Compound  Symmetry  Method  Remark  Energy relative to the composition-weighted average of Pt3Al and Pd3Al in their Pm-3m forms [meV atom⁻¹]
Al2PtPd5  I4/mmm, No. 139  WC  doubtful: it includes the strain energy of another functional's geometry  -3.566